Calculated properties

Mn₂Zn₅Ga (Pbam) by r2SCAN -> longitudinal sound speed in the polycrystalline material 4.878 km s⁻¹, speed of sound (shear waves, polycrystal) 2.799 km s⁻¹, Debye temperature (elastic) 385.7 K
C₆H₃F₃ (C2/c), P = 6 GPa by r2SCAN+D3(BJ) (remark: doubtful) -> reciprocal of the direction-averaged inverse hole effective mass 3.514 m_0
Sc6TeSe (Amm2), +1% biaxial strain in the (001) plane by rMS-RPBEl -> calculated VBM–CBM gap 0.0 eV
BaNiCu2 (R3m), -1% biaxial strain in the (0001) plane by HSE06 -> density of states N(E) averaged over approximately EF ± 0.2 eV 0.378 states/eV per atom, average electron speed at the Fermi level 6.825 10⁵ m/s
SnGe₆Si (Amm2) by PBEsol -> incompressibility 65 GPa
CdHgSSe (R3m) by PET-OMat-S (machine-learned potential) -> second-order elastic constant C44 13.67 GPa, Poisson's ratio from the Hill-averaged bulk and shear moduli 0.348, longitudinal sound speed in the polycrystalline material 3.296 km s⁻¹, speed of sound (shear waves, polycrystal) 1.591 km s⁻¹, Debye temperature (elastic) 174.5 K
TiNbW2Al12 (Pmmm) by PBEsol -> incompressibility 138 GPa
TlInCl₆ (C2), -3.6% (001) biaxial strain by HSE06+D3 -> calculated minimum vertical band gap 3.946 eV, strain energy per atom 13.10 meV atom⁻¹, average in-plane stress (tensile positive) -2.096 GPa
HfTi₂C₂ (P3m1), P = 10 GPa by PBEsol -> cell volume per atom 12 A^3/atom
Ti₂VAu (P4₂/mmc) by PET-OMat-S (machine-learned potential) -> VRH shear modulus G 73.92 GPa, aggregate Young's modulus Y (VRH) 189.8 GPa, second-order elastic constant C11 259.6 GPa, second-order elastic constant C12 77.89 GPa, second-order elastic constant C13 88.57 GPa, second-order elastic constant C33 293.9 GPa
BiCrI₆ (C2) by LAK -> net spin moment 0.4 μB per atom
Cu₂ZnGeTe₄ (Fmm2) by r2SCAN -> energy relative to the ordered I-4 structure 2.960 meV atom⁻¹